{"compound": "LaVF5", "space_group": "C2/c", "method": "r2SCAN+U", "300 K effective density of valence-band states NV [cm^-3]": 6.6e+20, "E(VB) − E(VB−1) in the spin channel of the valence-band maximum [eV]": 0.10}